Simulation summary

r²SCAN+rVV10 predicts that the (10-11) surface of skutterudite Sn3Ir2Se3 [R-3] (remark: may be polar) has a surface energy σ of 1.1 J/m². r²SCAN gives the point defect V_Si⁰ in monoclinic Sr₇Si₂₁N₃₂ [No. 6] a net moment change per monovacancy (ΔM_vac) of 0.00 Bohr magnetons.